Simulation summary

Q: What does HSE06 give for Hf₂PbC MAX phase (after r2SCAN structural relaxation)?
A: The Sharvin conductance per unit area through the (0001) plane is 0.263 ×10¹⁵ S/m², the Sharvin conductance per unit area through the (101̄0) plane is 0.663 ×10¹⁵ S/m², the Sharvin conductance per unit area through the (112̄0) plane is 0.667 ×10¹⁵ S/m² and the Sharvin conductance per unit area through the (101̄1) plane is 0.657 ×10¹⁵ S/m².

Q: What does HSE06 give for LuNi₂Al₃ (space group P6/mmm) (after r2SCAN structural relaxation)?
A: The Sharvin conductance per unit area through the (0001) plane is 0.450 ×10¹⁵ S/m², the Sharvin conductance per unit area through the (101̄0) plane is 0.401 ×10¹⁵ S/m², the Sharvin conductance per unit area through the (112̄0) plane is 0.398 ×10¹⁵ S/m² and the Sharvin conductance per unit area through the (101̄1) plane is 0.472 ×10¹⁵ S/m².

Q: What does r2SCAN+SOC give for Hf6PtAl2 (space group P-62m) (r2SCAN structure)?
A: The Sharvin conductance per unit area through the (0001) plane is 0.890 ×10¹⁵ S/m², the Sharvin conductance per unit area through the (101̄0) plane is 0.223 ×10¹⁵ S/m², the Sharvin conductance per unit area through the (112̄0) plane is 0.224 ×10¹⁵ S/m² and the Sharvin conductance per unit area through the (101̄1) plane is 0.812 ×10¹⁵ S/m².

Task: estimate the LAK result for TaRhGe (space group Pnma) (r2SCAN structure, axes b < a < c).
Answer: Sharvin conductance per unit area through the (001) plane 0.104 ×10¹⁵ S/m², Sharvin conductance per unit area through the (100) plane 0.111 ×10¹⁵ S/m², Sharvin conductance per unit area through the (010) plane 0.126 ×10¹⁵ S/m², Sharvin conductance per unit area through the (110) plane 0.122 ×10¹⁵ S/m², Sharvin conductance per unit area through the (101) plane 0.104 ×10¹⁵ S/m² and Sharvin conductance per unit area through the (011) plane 0.121 ×10¹⁵ S/m²

Q: What does LAK give for LaNiIn4 (space group Cmcm) (r2SCAN structure, axes a < c < b)?
A: The Sharvin conductance per unit area through the (111) plane is 0.425 ×10¹⁵ S/m².

Q: What does r2SCAN+SOC give for NiAs-type NiBi (remark: not checked against measurements)?
A: The Sharvin conductance per unit area through the (0001) plane is 0.711 ×10¹⁵ S/m², the Sharvin conductance per unit area through the (101̄0) plane is 0.772 ×10¹⁵ S/m², the Sharvin conductance per unit area through the (112̄0) plane is 0.790 ×10¹⁵ S/m², the Sharvin conductance per unit area through the (101̄1) plane is 0.748 ×10¹⁵ S/m² and the direction-averaged specific Sharvin conductance is 0.746 ×10¹⁵ S/m².

Q: What does HSE06 give for Au3In (space group Pmmn) (r2SCAN structure, axes a < c < b)?
A: The Sharvin conductance per unit area through the (001) plane is 0.729 ×10¹⁵ S/m², the Sharvin conductance per unit area through the (100) plane is 0.822 ×10¹⁵ S/m², the Sharvin conductance per unit area through the (010) plane is 0.812 ×10¹⁵ S/m², the Sharvin conductance per unit area through the (110) plane is 0.842 ×10¹⁵ S/m², the Sharvin conductance per unit area through the (101) plane is 0.805 ×10¹⁵ S/m² and the Sharvin conductance per unit area through the (011) plane is 0.775 ×10¹⁵ S/m².

Task: estimate the LAK result for ThCr2Si2-type BaRu2As2 (space group I4/mmm) (r2SCAN structure).
Answer: Sharvin conductance per unit area through the (001) plane 0.197 ×10¹⁵ S/m², Sharvin conductance per unit area through the (100) plane 0.315 ×10¹⁵ S/m², Sharvin conductance per unit area through the (110) plane 0.305 ×10¹⁵ S/m², Sharvin conductance per unit area through the (101) plane 0.308 ×10¹⁵ S/m² and Sharvin conductance per unit area through the (111) plane 0.300 ×10¹⁵ S/m²

Task: estimate the r²SCAN result for C14 ScOs₂ (remark: not checked against measurements).
Answer: Sharvin conductance per unit area through the (0001) plane 0.953 ×10¹⁵ S/m², Sharvin conductance per unit area through the (101̄0) plane 0.474 ×10¹⁵ S/m², Sharvin conductance per unit area through the (112̄0) plane 0.483 ×10¹⁵ S/m², Sharvin conductance per unit area through the (101̄1) plane 0.671 ×10¹⁵ S/m² and direction-averaged specific Sharvin conductance 0.698 ×10¹⁵ S/m²

Q: What does r2SCAN+SOC give for LuNiGe (space group Pnma) (r2SCAN-relaxed structure, b < a < c)?
A: The Sharvin conductance per unit area through the (111) plane is 0.522 ×10¹⁵ S/m².

Q: What does LAK give for Li₅Sn₂ (space group R3̄m) (after r2SCAN structural relaxation)?
A: The Sharvin conductance per unit area through the (0001) plane is 0.299 ×10¹⁵ S/m², the Sharvin conductance per unit area through the (101̄0) plane is 0.317 ×10¹⁵ S/m², the Sharvin conductance per unit area through the (112̄0) plane is 0.310 ×10¹⁵ S/m² and the Sharvin conductance per unit area through the (101̄1) plane is 0.319 ×10¹⁵ S/m².

Task: estimate the PBEsol result for CaIn (space group I4/mmm) (after r2SCAN structural relaxation).
Answer: Sharvin conductance per unit area through the (001) plane 0.501 ×10¹⁵ S/m², Sharvin conductance per unit area through the (100) plane 0.234 ×10¹⁵ S/m², Sharvin conductance per unit area through the (110) plane 0.253 ×10¹⁵ S/m², Sharvin conductance per unit area through the (101) plane 0.419 ×10¹⁵ S/m² and Sharvin conductance per unit area through the (111) plane 0.383 ×10¹⁵ S/m²

Task: estimate the TASK result for LaRh₃Si₂ (space group P6/mmm) (remark: not checked against measurements; the lattice has imaginary phonons at 295 K in one or more functionals).
Answer: Sharvin conductance per unit area through the (0001) plane 0.667 ×10¹⁵ S/m², Sharvin conductance per unit area through the (101̄0) plane 0.236 ×10¹⁵ S/m², Sharvin conductance per unit area through the (112̄0) plane 0.237 ×10¹⁵ S/m², Sharvin conductance per unit area through the (101̄1) plane 0.565 ×10¹⁵ S/m² and direction-averaged specific Sharvin conductance 0.419 ×10¹⁵ S/m²

Q: What does HSE06 give for MgCd (space group Pmma) (r2SCAN structure, axes b < a < c)?
A: The Sharvin conductance per unit area through the (111) plane is 0.597 ×10¹⁵ S/m².

Q: What does r2SCAN+SOC give for YIrSi3 (space group I4mm) (r2SCAN structure)?
A: The Sharvin conductance per unit area through the (001) plane is 0.357 ×10¹⁵ S/m², the Sharvin conductance per unit area through the (100) plane is 0.338 ×10¹⁵ S/m², the Sharvin conductance per unit area through the (110) plane is 0.344 ×10¹⁵ S/m², the Sharvin conductance per unit area through the (101) plane is 0.358 ×10¹⁵ S/m² and the Sharvin conductance per unit area through the (111) plane is 0.346 ×10¹⁵ S/m².

Q: What does RPBE give for B2 RhBe (remark: not checked against measurements)?
A: The Sharvin conductance per unit area through the (001) plane is 1.34 ×10¹⁵ S/m², the Sharvin conductance per unit area through the (110) plane is 1.37 ×10¹⁵ S/m², the Sharvin conductance per unit area through the (111) plane is 1.38 ×10¹⁵ S/m² and the direction-averaged specific Sharvin conductance is 1.36 ×10¹⁵ S/m².